crystal, space group, system, functional, remark, result
α-quartz SiO2, -, "Al-Al pair (AlSi–AlSi), charge -1, spin 1/2, about C1 symmetry, nucleus: O with 1 Si at 1.58 Å and 1 Al at 1.71 Å, 2.67 Å from the atom with the most spin", r²SCAN on HSE06 geometries, -, quadrupole coupling eQVzz/h of ¹⁷O -3.03 MHz; net spin on the atom (in its Voronoi cell) 0.066 electrons
CH2C adsorbed on Rh(111), -, -, RPBE//rev-vdW-DF2, the same calculation in rev-vdW-DF2 missed its lab check, formation energy (against CH4(g) and H2(g)) 2.34 eV
gas-phase DEA reaction AlHCl2 + e⁻ → AlHCl + Cl⁻, -, -, B2GP-PLYP-D3(BJ)//ωB97X-D3(BJ), not checked against measurements, thermochemical threshold energy at 0 K 1.49 eV
tetragonal BaTiO3(001) film (space group P4mm) between two short-circuited SrO-terminated SrRuO3(001) electrodes, -, "21 cation layers, TiO2-terminated, cubic perovskite SrRuO3 strained to match the film, abrupt interfaces, single domain", spin-polarized r²SCAN+rVV10 on geometries relaxed without spin, the same calculation in HSE06 missed its lab check, electron barrier (interface that the polarization points away from) 1.13 eV; electron barrier (interface that the polarization points toward) 0.26 eV; hole barrier (interface that the polarization points away from) 1.08 eV; hole barrier (interface that the polarization points toward) 1.95 eV
gas-phase dissociative electron attachment e⁻ + HNMe2 → CH2NHMe + H⁻, -, parent molecule: dimethylamine, r²SCAN-D4//ωB97X-D3(BJ), not checked against measurements, thermochemical threshold energy at 0 K 3.01 eV
bare Mo(110), -, "reaction [C6H17N2Si]* + Ru(EtCp)2 → EtCp* + [C6H17N2Si]Ru(EtCp)* (Ru(EtCp)2 = bis(ethylcyclopentadienyl)ruthenium) at a full inhibitor layer of bis(dimethylamino)dimethylsilane (bound by SiMe2(NMe2)2 → SiC6H17N2* + ½ H2; 2.0 per nm²), 1.54 nm² cell, gas at 10 Pa", transition-state theory on rev-vdW-DF2//r²SCAN+rVV10, "not checked against measurements; from a constrained structure, not a true saddle; with estimated vibrations", log10 of the rate constant of the reaction from the adsorbed state in s⁻¹ (250 °C) -36.0
gaseous FeCpCl(CO)2⁺, -, "doublet, cation of: dicarbonylchloro(cyclopentadienyl)iron", ωB97X-D3(BJ), -, Hirshfeld spin population on the Cl atom 0.15; Hirshfeld spin population on each carbonyl ligand -0.01
monoclinic As2Se3, -, "Na dopant on an As site (NaAs), 4e Wyckoff site, 3 Se neighbours, mean distance 2.42 Å", r²SCAN+rVV10 with HSE06 band edges, -, zero phonon line (hole capture at charge -2) 1.01 eV; relaxation energy (hole capture at charge -2) 0.18 eV; mean phonon energy (hole capture at charge -2) 17 meV; lower bound on the Huang Rhys factor (hole capture at charge -2) 10.6; classical barrier to nonradiative capture (hole capture at charge -2) 0.93 eV; emission width at 300 K (hole capture at charge -2) 0.23 eV
a 6-atom Rh cluster on bare β-Mo2N(001), -, unreacted with the surface, RPBE, the same calculation in r2SCAN+rVV10 missed its lab check; the flat form isn't level, energy of the heaped or upright form less the flat-lying form -0.08 eV
amorphous HfO2 with 6.7 OH/nm², -, "reaction Hf(NMe2)4 → HfC8H24N4(H)* (in which the surface's O-H bond parts, with what it took from the surface in brackets; Hf(NMe2)4 = tetrakis(dimethylamido)hafnium) at a full inhibitor layer of 1,2,4-triazole (bound by triazole + OH* → C2H2N3* + H2O; 4.2 per nm²), less one molecule per cell,, A = 1.19 nm² per cell", optB88-vdW//r²SCAN+rVV10, not checked against measurements; one patch of a glass that a learned potential made; other bonds change too, reaction energy (from the separated reactants to the adsorbed products) -2.25 eV
β-Si3N4, "P63/m, no. 176", "vacancy-C pair (VN–CN), charge +1, spin 1/2, on the N site with 3 Si at a mean 1.74 Å and the N site with 3 Si at a mean 1.74 Å, about C1 symmetry, nucleus: N with 3 Si at 1.72 to 1.74 Å, 2.8 Å from the atom with the most spin", r²SCAN on HSE06 geometries, this charge is never the stable one; in a test radical the isotropic part was over 25% off the all-electron value, isotropic ¹⁴N hyperfine coupling a 7.23 MHz; axial ¹⁴N hyperfine coupling b (A∥ = a + 2b) 1.66 MHz
amorphous oxide of In and Zn in the atomic ratio 1:1, -, "H atom (neighbours Zn at 1.71 Å (which has 3 O), Zn at 1.74 Å (4 O), In at 2.35 Å (3 O); nearest O at 2.82 and 2.83 Å) at an O vacancy holding one H (charge -1; as H on metal; the missing O was bonded to 1 In and 3 Zn; nearest metals Zn at 1.8 Å, Zn at 2.1 Å, In at 2.2 Å, Zn at 2.4 Å and Zn at 3.3 Å)", LAK on r²SCAN geometries, "such values missed their lab check, which had only other elements; a learned potential made the glass; it may ionize in a larger cell; metals trap two of the electrons, and in HSE06 such forms are almost never as stable as charge +1", quadrupole coupling C_Q of ²H 0.045 MHz; field-gradient asymmetry η 0.77
amorphous oxide of In and Ga in the atomic ratio 1:2, -, "In atom (neighbours O at 2.10, 2.16, 2.18, 2.21, 2.23 and 2.45 Å; nearest metal Ga at 3.18 Å; 4.3 Å from the defect) at an O vacancy (charge +1; the missing O was bonded to 1 In and 2 Ga; nearest metals Ga at 1.8 Å, Ga at 2.0 Å, In at 2.3 Å, In at 3.3 Å and Ga at 3.5 Å)", LAK on r²SCAN geometries, not checked against measurements; a learned potential made the glass; it may ionize in a larger cell; the isotropic part lacks core polarization; this form is never the stable one in HSE06, isotropic ¹¹⁵In hyperfine coupling 113 MHz; principal ¹¹⁵In hyperfine value (smallest in size) 111 MHz; principal ¹¹⁵In hyperfine value (middle in size) 111 MHz; principal ¹¹⁵In hyperfine value (largest in size) 118 MHz
a-InGaZnO4, -, "Zn atom (neighbours O at 1.91, 2.01, 2.07 and 2.34 Å; nearest metal Ga at 2.98 Å; 2.04 Å from the defect) at an O vacancy (charge +2; the missing O was bonded to 1 In, 1 Ga and 1 Zn; nearest metals Zn at 2.0 Å, Ga at 2.3 Å, In at 2.5 Å, Ga at 3.1 Å and Ga at 3.3 Å)", LAK on r²SCAN geometries, such values missed their lab check; a learned potential made the glass, quadrupole coupling C_Q of ⁶⁷Zn 40.6 MHz; field-gradient asymmetry η 0.13
zincite (ZnO), -, P dopant on an O site (PO), DFT (r2SCAN), a lower state may be missing, unpaired electrons (charge +5) 0.0
gaseous SnI2⁻, -, "doublet, anion of: tin diiodide", ωB97X-D3(BJ), -, zero-point energy 0.024 eV
pristine TiN(100), -, "reaction Mo(C6H6)2 → C12H11Mo* + H* (by C-H scission, on the surface's metal atoms) at a full inhibitor layer of aniline (bound by aniline → C6H6N* + ½ H2; 4.5 per nm²), in-plane cell area 1.78 nm², pressure of the gas 10 Pa", transition-state theory on optB88-vdW//r²SCAN+rVV10, not checked against measurements; a spectator ligand has slipped on or left its metal; a structure isn't fully relaxed; assumes that the H is carried off; other bonds change too; with estimated vibrations, "log10 of the net rate per site in s⁻¹, ignoring competing reactions (150 °C) -41.3; log10 of the net rate per site in s⁻¹, ignoring competing reactions (250 °C) -33.4; log10 of the net rate per site in s⁻¹, ignoring competing reactions (350 °C) -28.0"
diamond-cubic Ge, "Fd-3m, no. 227", "single vacancy (VGe), at the measured lattice, charge -3, spin 1/2, about C1 symmetry, nucleus: Ge with 4 Ge at 2.45 to 2.48 Å, 7.53 Å from the atom with the most spin", PBEsol on HSE06 geometries, probably depends on the cell's size; sensitive to the k-mesh; the isotropic part lacks core polarization, isotropic ⁷³Ge hyperfine coupling a -5.89 MHz; axial ⁷³Ge hyperfine coupling b (A∥ = a + 2b) -1.52 MHz
an antiparallel bilayer of GaSe-type AlTe on InSe in AbbA BaaB stacking, -, "sites lettered from the bottom, anions in capitals, strained to a common lattice", optB86b-vdW, not checked against measurements; sensitive to the choice of valence shells, interlayer spacing between the facing atomic planes 3.277 Å
gas-phase reaction cyclo[C(CH3)(SiCl3)CHCHCHCH] → MeCp + SiCl3, -, -, CCSD(T)//PBE0-D3(BJ), not checked against measurements, reaction enthalpy at 298 K 305.5 kJ/mol
a-In2O3, -, "O atom (bonded to 3 In at 2.05 to 2.09 Å), no defects, quench #4", LAK on r²SCAN geometries, such values missed their lab check; a learned potential made the glass, quadrupole coupling C_Q of ¹⁷O 4.11 MHz
adsorbate-free Pt(111), -, "reaction Cl* + SiMe3* → SiMe3Cl (ligand's removal by a reducing agent's fragment; following SiMe3Cl → SiMe3* + Cl*; the grafted Si is bonded to one Pt of the surface), A = 1.07 nm² per surface cell", RPBE//r²SCAN+rVV10, not checked against measurements; its electronic state is in doubt, activation barrier 1.08 eV; reverse barrier (from the adsorbed products) 1.15 eV
an adlayer of Cp on Al-terminated γ-TiAl(110), -, 1.37 nm² cell, rev-vdW-DF2, not checked against measurements, "mean formation energy per adsorbate (0.7 per nm², against CH4(g) and H2(g)) 5.32 eV; mean formation energy per adsorbate (1.5 per nm², against CH4(g) and H2(g)) 5.31 eV; mean formation energy per adsorbate (2.2 per nm², against CH4(g) and H2(g)) 5.38 eV; mean formation energy per adsorbate (2.9 per nm², against CH4(g) and H2(g)) 5.42 eV; mean formation energy per adsorbate (3.7 per nm², against CH4(g) and H2(g)) 5.58 eV"
a-AlF3, -, "reaction Al* + 3 F* + 3 Hacac(g) → Al vacancy + Al(acac)3(g) + 3 HF(g) at a top Al atom (originally bonded to 5 F), surface area of 1.39 nm² per cell", HSE06-D3(BJ)//r²SCAN+rVV10, r2SCAN+rVV10 missed its lab check on which materials etch; one site of one small amorphous model, overall reaction energy per atom removed 2.76 eV
RuO2 (ruthenium oxide), "P42/mnm, no. 136", "migration of the H interstitial, at the highest-energy saddle point for 3D diffusion, H coordinated by 1 O", DFT (r2SCAN), "run without spin, though r2SCAN would give the crystal moments", Bader charge of H 0.57 e; Bader volume of H 1.3 Å³
amorphous oxide of In and Ga in the atomic ratio 3:1, -, "O atom (bonded to 3 In; 3.99 Å from the defect) at an O vacancy (charge +2; the missing O was bonded to 4 In; nearest metals In at 2.0 Å, In at 2.2 Å, In at 2.3 Å, In at 3.0 Å and Ga at 3.2 Å)", HSE06 on r²SCAN geometries, such values missed their lab check; a learned potential made the glass, quadrupole coupling C_Q of ¹⁷O 4.23 MHz
Ta-Rh compound TaRh2, "Pnma, no. 62", "at the r2SCAN equilibrium geometry, lattice constants ordered b < a < c", PBEsol + Boltzmann transport with a constant mean free path, not checked against measurements, "transverse orbital magnetoresistance Δρ/ρ (averaged over three axes, with field times mean free path at 100 T nm) 2.7 %; transverse orbital magnetoresistance Δρ/ρ (averaged over three axes, with field times mean free path at 1000 T nm) 83 %; longitudinal orbital magnetoresistance Δρ/ρ (averaged over three axes, with field times mean free path at 100 T nm) 0.98 %; longitudinal orbital magnetoresistance Δρ/ρ (averaged over three axes, with field times mean free path at 1000 T nm) 19 %"
In-site-doped In2O3 (Ia-3) with [Ta]/([Ta] + [In]) = 3.12% (9.5×10²⁰ cm⁻³), -, "charge-neutral periodic doping, site bonded to 6 oxygen atoms, cell fixed to the undoped r2SCAN lattice, dopant site symmetry 2, no spin-orbit interaction", DFT (r2SCAN), "not checked against measurements; another form is close in energy, and other methods may prefer it", shift of the valence band edge on doping (aligned at the host's cores) -0.079 eV; spectral weight kept by the valence band edge 89 %; share of the valence band edge on Ta 0.0 %; shift of the conduction band edge on doping (aligned at the host's cores) -0.021 eV; spectral weight kept by the conduction band edge 99 %; share of the conduction band edge on Ta 0.7 %
*Al(CH3)3Cl + *Ti(CH3)Cl2 → *Ti(CH3)2Cl2 + *Al(CH3)2Cl on Al-terminated Al3Ti(110), -, -, r²SCAN+rVV10//rev-vdW-DF2, this method puts whole depositions too far uphill; may include the slab's own magnetism; an adsorbate has partly split, reaction energy (each species adsorbed separately) -0.51 eV
pseudomorphic Pb film on Nb(100), -, -, DFT (PBEsol), the same calculation in r2SCAN+rVV10 missed its lab check on wetting; the program warned about an electronic state, binding energy per atom of the first monolayer against free atoms (positive if bound) 4.40 eV
"amorphous mixed oxide of indium, gallium and zinc in the atomic proportions 2:1:1", -, "O atom (bonded to 3 In; 3.24 Å from the defect) at an O vacancy holding two H (charge 0; as two H on metals; the missing O was bonded to 2 In and 2 Zn; nearest metals Zn at 2.0 Å, In at 2.1 Å, In at 2.2 Å, Zn at 2.5 Å and Zn at 3.4 Å)", DFT (r2SCAN), such values missed their lab check; a learned potential made the glass, quadrupole coupling C_Q of ¹⁷O 4.93 MHz; field-gradient asymmetry η 0.52
Au_6/ML-WSe2 (ML = monolayer), -, lowest in energy among the flat-lying isomers, r²SCAN+rVV10, the flat form isn't level, shortest Au-Au distance within the cluster 2.63 Å; shortest distance to a surface Se atom 2.62 Å; net Bader charge on the cluster -0.20 e; net Hirshfeld spin moment on the cluster 0.0 μB; adhesion energy against the free cluster frozen in this shape (positive if bound) 2.39 eV